An ordered monolayer of the carboxylic acid C12H24O2 (R-COOH → RCOO* + ½ H2, R = undecyl) on clean W(110) (coverage 4.72 molecules nm⁻², 1 per surface cell) was studied in BEEF-vdW on rev-vdW-DF2 geometries (remark: not checked against measurements; a carboxylate has bent over, and binds through its carbon too), where its monolayer formation energy per molecule from the uncoated substrate and the vapor (negative values favorable) equals -2.29 eV.